Calculated properties

Ti4SSeTe6 (P3m1)
functional: rev-vdW-DF2
density: 5.800 g/cm³
mean distance to the nearest neighbour: 2.694 Å
lattice constant a: 3.656 Å
lattice constant c: 26.42 Å
mean distance from the Ti site to its 6 nearest neighbours: 2.721 Å